First-principles data

v2-sregTM run on Cs2TaClBr5 (I4mm) finished: density of states within about 0.4 eV of the Fermi energy = 0.801 states/eV per atom